## SrAc2MoO6 (space group P21/c)
r2SCAN results
bulk modulus B<sub>0</sub>: 130 GPa

## GeNb<sub>5</sub>Sb<sub>2</sub> (space group I4/mcm)
r2SCAN+rVV10 results
bulk modulus B<sub>0</sub>: 181 GPa

## Hf<sub>2</sub>N<sub>2</sub>O (space group P1)
r2SCAN results
bulk modulus B<sub>0</sub>: 226 GPa

## Sn4SbPTe4 (space group C2/m)
r2SCAN results
bulk modulus B<sub>0</sub>: 45 GPa

## Ba<sub>4</sub>La<sub>3</sub>O<sub>15</sub>SrTaZn<sub>3</sub> (space group P6<sub>3</sub>mc)
r2SCAN results
bulk modulus B<sub>0</sub>: 103 GPa

## Hf4C3Br2 (space group P-3m1)
r2SCAN results
bulk modulus B<sub>0</sub>: 60 GPa

## CsRbInSb<sub>2</sub> (cesium rubidium indium antimonide) (space group Cmcm)
r2SCAN+rVV10 results
bulk modulus B<sub>0</sub>: 15 GPa

## LiYS<sub>2</sub> (lithium yttrium sulfide) (space group R-3m)
r2SCAN results
bulk modulus B<sub>0</sub>: 51 GPa